Computed values

compound  system  method  remark  adsorption energy E<sub>ads</sub> (negative = exothermic) [eV]
NH<sub>3</sub> on alpha-cristobalite SiO<sub>2</sub>(101) bearing 4.9 surface OCH<sub>3</sub> groups per nm²  0.61 intact molecules per nm²  rev-vdW-DF2//r2SCAN+rVV10  not checked against measurements; distant slab atoms move, so it may depend on the cell's size; at best metastable, as a reacted form is lower in r2SCAN+rVV10  -0.25